First-principles data

A (010) film of Mg3Ga2Al (about 7 Å thick ({001} on the underlying tetragonal axes), with Ag for the outermost Mg) was studied in PBEsol+D3(BJ), where its density of states within about 0.2 eV of the Fermi level equals 0.466 states/eV per atom.